First-principles data

r2SCAN+rVV10 run on CsSi3P2 (#43) finished: volume per atom = 24 Å³ per atom
r2SCAN meta-GGA run on Ba5Nb2O11 (#15), (001) facet finished: surface energy = 0.6 J/m²